DFT results

| compound | space group | functional | result |
|---|---|---|---|
| cesium fluorosulfate | P2$_1$/c | r²SCAN | gap slope with pressure 186 meV/GPa; theoretical gap slope with log volume -3.16 eV; theoretical least direct gap slope with log volume -3.12 eV; hydrostatic bulk modulus 17.0 GPa |
| barium silver palladium oxide Ba$_3$AgPdO$_6$ | R$\bar{3}$c | r²SCAN | magnetic moment 0.09 μB/atom |